- InGaZnO4 quenched into the amorphous state at 3 K ps⁻¹, O atom (bonded to 1 In, 1 Ga and 1 Zn; 3.34 Å from the defect) at interstitial H (charge -1; as H on metal; nearest metals Zn at 1.8 Å, In at 2.0 Å, In at 2.4 Å, Ga at 2.7 Å and Ga at 2.7 Å): LAK on r2SCAN geometries (remark: such values missed their lab check; a learned potential made the glass; usually not the lowest form at this charge) oxygen-17 quadrupolar coupling C_Q 4.26 MHz